Computed values

Ba2ZnSn2 in C2/m by r2SCAN -> Drude plasma frequency 0.94 eV, RMS Fermi velocity 4.75 ×10⁵ m/s, ρλ 280 ×10⁻¹⁶ Ω m², minimum plasma frequency 0.71 eV, largest principal plasma frequency 1.22 eV, ρλ product along the best axis 174 ×10⁻¹⁶ Ω m²
Y-Ti-Pt-In compound Y2TiPt2In3 in Amm2 by r2SCAN -> Drude plasma frequency 3.59 eV, RMS Fermi velocity 4.55 ×10⁵ m/s, ρλ 18.5 ×10⁻¹⁶ Ω m², minimum plasma frequency 2.53 eV, largest principal plasma frequency 4.91 eV, ρλ product along the best axis 11.1 ×10⁻¹⁶ Ω m²